| compound | space group | system | functional | result |
|---|---|---|---|---|
| Sc<sub>2</sub>TiAlC | #123 | - | r2SCAN | D(E) averaged from about 0.2 eV below to about 0.2 eV above E<sub>F</sub> 0.459 states/eV per atom; directionally averaged bare plasma frequency 2.987 eV; in-plane Drude plasma frequency 2.927 eV; intraband plasma energy for polarisation parallel to the c axis 3.103 eV; (ρλ)_avg over directions 19.74 10⁻¹⁶ Ω m²; bulk resistivity × MFP, basal plane 20.71 10⁻¹⁶ Ω m² |
| Li<sub>4</sub>SnSiS<sub>6</sub> | #8 | - | GW (G0W0@r2SCAN) | theoretical bandgap energy 4.3 eV |
| Y<sub>2</sub>Ir<sub>2</sub>Cu | #71 | uniaxially strained by -4.5% along [010], zero transverse strain | HLE17 | D(E) averaged from about 0.2 eV below to about 0.2 eV above E<sub>F</sub> 0.556 states/eV per atom |
| NbCo2 | Immm | - | PBEsol | theoretical density 9.318 g cm⁻³; mean nearest-neighbor separation 2.509 Å; cell parameter a 2.683 Å; lattice parameter b 3.507 Å; cell length c 7.985 Å; mean Nb-site bond distance (CN = 12) 2.628 Å |